Computed values

Q: What does PBE give for a S-on-N substitution (site 2 of 2) in beta-germanium(IV) nitride (#176) (1 out of 16) (remark: doubtful)?
A: The ΔE_sub is 2.3 eV.

Q: What does PBE give for a 2D sheet of tungsten disulphide?
A: The EA is 3.7 eV.

Task: estimate the r²SCAN result for a slab model of the (110) surface of BYNO (approximately 9 Å thick, with Se on the outermost O sites) (remark: doubtful).
Answer: density of states within about 0.2 eV of the Fermi energy 0.378 states/eV per atom

Q: What does rev-vdW-DF2 give for a 2D sheet of PbSnO2 (#99) (4-layer slab) (remark: doubtful)?
A: The E_vac − E_F is 2.2 eV.

Task: estimate the PBEsol result for Ga substituting for Si (site 3 of 6) in Si6CGe5 (Cm) (1 in 18) (remark: doubtful: it includes the strain energy of another functional's geometry).
Answer: ΔE_sub 0.1 eV

Task: estimate the PET-MAD-S 1.6+D3(BJ) (machine-learned potential) result for a neutral missing Se atom in silicon diselenide (#72) (Si-rich case, periodic cell with 36 atoms).
Answer: E_form 1.8 eV

Task: estimate the PBEsol result for a neutral missing Be atom (site 5 of 5) in Be5ZnO6 (#8) (36-site supercell) (remark: doubtful: the moment doesn't fit the electron count, so bands are partly filled on this k-mesh).
Answer: net spin magnetic moment per cell 1.529 μB and maximum local spin moment 0.284 μB

Q: What does PBE give for ordered Ge0.25Sn0.25Si0.5O2 (#143)?
A: The m_e* is 0.58 m_0.

Task: estimate the SevenNet-l3i5+D3(BJ) (machine-learned potential) result for beta-quartz silicon dioxide.
Answer: enthalpy of formation -2.8 eV per atom
When SiO2 (α-quartz, P3221) is measured, the formation enthalpy is -910.7 kJ/mol (298 K).

Task: estimate the PBEsol result for the (001) surface of Ag (Fm-3m) (4.1 Å film).
Answer: γ_surf 1.1 J m⁻²
In experiments on Ag (Fm-3m), the mean surface energy is 1.14 J/m² (crystal-vapour).

Task: estimate the PET-OMAD-S (machine-learned potential) result for an Al-on-Ge substitution (site 1 of 3) in ordered Ge0.375Si0.625 (#1) (1 out of 12).
Answer: ΔE_sub 0.5 eV

Q: What does HSE06+D3(BJ) give for ordered Mg0.25Zn0.75S0.75Se0.25 (#8)?
A: The theoretical band-gap energy is 3.2 eV.

Task: estimate the PBEsol+D3(BJ) result for a (100) slab of In2GaP3 (#119) (t_film = 10.1 Å).
Answer: ionization energy 5.0 eV

Task: estimate the rev-vdW-DF2 result for 3R graphite (carbon).
Answer: theoretical HOMO-LUMO gap 0.017 eV

Q: What does r2SCAN+rVV10 give for a 2D sheet of AgInI4 (#10) (layer number N = 1)?
A: The ionization energy is 5.8 eV.

Q: What does PBEsol give for a (100) slab of CePt2Si2 (#129) (t_film = 8.4 Å)?
A: The mean NN distance is 2.521 Å, the vertical distance between the film's topmost and bottommost nuclei is 6.558 Å and the minimum interatomic distance is 2.359 Å.